DFT results

1. RhIrS₃ [Pca2₁]: r2SCAN+rVV10 total magnetic moment per atom 0.00 μB per atom
2. α-NaVO₂: r2SCAN+U (remark: the magnetic order is undecided) total magnetic moment per atom 0.00 μB per atom
3. Li₂PtIn [F4̄3m]: DFT (r2SCAN) total magnetic moment per atom 0.00 μB per atom
4. NbS2 [P63/mmc]: r2SCAN+rVV10 total magnetic moment per atom 0.00 μB per atom
5. Zr₄O₇F [Imm2]: DFT (r2SCAN) total magnetic moment per atom 0.04 μB per atom
6. 2H-MoTe2 [P63/mmc]: rev-vdW-DF2 total magnetic moment per atom 0.00 μB per atom
7. Mg₂NiCuGeP [Pmm2]: DFT (PBEsol) total magnetic moment per atom 0.00 μB per atom
8. diplatinum silicide (Pt₂Si) [P6̄2m]: DFT (r2SCAN) total magnetic moment per atom 0.00 μB per atom
9. KGa₅SnAsP₅ [P3m1]: hybrid DFT (HSE06) total magnetic moment per atom 0.00 μB per atom
10. Sb₂O₂(SO₄) [C2/c]: DFT (r2SCAN) total magnetic moment per atom 0.00 μB per atom
11. Ti₅O₉(SO₃) [P1̄]: hybrid DFT (HSE06) total magnetic moment per atom 0.00 μB per atom
12. Ge₂Bi₂Po₃Te₂ [P3̄m1]: r2SCAN+D4 total magnetic moment per atom 0.00 μB per atom
13. ordered Mg₀.₅Zn₀.₅Br₂ [Cmcm]: DFT (r2SCAN) total magnetic moment per atom 0.00 μB per atom
14. Mn2PtO6 [P-31m]: r2SCAN+U total magnetic moment per atom 0.00 μB per atom
15. Zn₂InAsSe₂ [P3m1]: r2SCAN+rVV10 total magnetic moment per atom 0.00 μB per atom
16. LuBeF5 [Pnma]: PBE0 total magnetic moment per atom 0.00 μB per atom
17. Th3PaC4 [R-3m]: DFT (r2SCAN) total magnetic moment per atom 0.00 μB per atom
18. Ba₃LaAlGeO₈ [P2₁]: DFT (r2SCAN) total magnetic moment per atom 0.00 μB per atom
19. U₄MoCr [P6/mmm]: DFT (LDA) total magnetic moment per atom 0.00 μB per atom
20. purple plague (AuAl₂): DFT (r2SCAN) total magnetic moment per atom 0.00 μB per atom
21. ScTi₄Ni₄CuGe₅ [R3m]: hybrid DFT (HSE06) total magnetic moment per atom 0.00 μB per atom
22. YSc2ON2 [P3m1]: DFT (r2SCAN) total magnetic moment per atom 0.00 μB per atom
23. CsIn₂SbAs [I4mm]: DFT (r2SCAN) total magnetic moment per atom 0.00 μB per atom
24. Li8Al6Ti6TaNb9O50 [P1]: DFT (r2SCAN) total magnetic moment per atom 0.00 μB per atom
25. pyrochlore neodymium stannate: DFT (r2SCAN) (remark: 4f moments left out) total magnetic moment per atom 0.00 μB per atom
26. SrSb₂Te₆Se₄ [C222₁]: HSEsol total magnetic moment per atom 0.00 μB per atom
27. NiHf3Se6 [P63cm]: r2SCAN+rVV10 total magnetic moment per atom 0.00 μB per atom
28. BiSbS3 [Pnma]: HSE06+D3 total magnetic moment per atom 0.00 μB per atom
29. Sc₂HfC₂O [P3̄m1]: DFT (r2SCAN) total magnetic moment per atom 0.00 μB per atom
30. Mg₃MoO₂N₂ [P6₃/mmc]: DFT (r2SCAN) total magnetic moment per atom 0.00 μB per atom
31. CaIn4Se7 [C2]: DFT (r2SCAN) total magnetic moment per atom 0.00 μB per atom
32. Mg4Si6O6N6Te [P-43m]: DFT (r2SCAN) total magnetic moment per atom 0.00 μB per atom